DFT results

## HfSb2 (space group P4/nmm)
r2SCAN results
cell length a: 4.118 Å
unit-cell parameter c: 8.569 Å
ρ: 9.645 g/cm^3
average nearest-neighbor distance: 2.974 Å
average bond length from Sb to its 5 closest atoms: 3.005 Å

## Co4Fe (space group R-3m, no. 166)
PBEsol results
cell length a: 2.462 Å
unit-cell parameter c: 30.22 Å
ρ: 9.157 g/cm^3
average nearest-neighbor distance: 2.444 Å
average bond length from Fe to its 12 closest atoms: 2.478 Å

## MgLaCu2 (space group P6_3/mmc, no. 194)
PBEsol results
cell length a: 4.571 Å
unit-cell parameter c: 8.825 Å
ρ: 6.038 g/cm^3
average nearest-neighbor distance: 2.762 Å
average bond length from La to its 14 closest atoms: 3.194 Å
experiment: a = 4.67, c = 8.873 Å (ZrPt2Al type)

## BaGa3Si (space group I4mm)
r2SCAN results
cell length a: 4.647 Å
unit-cell parameter c: 10.14 Å
ρ: 5.681 g/cm^3
average nearest-neighbor distance: 2.750 Å
average bond length from Si to its 5 closest atoms: 2.614 Å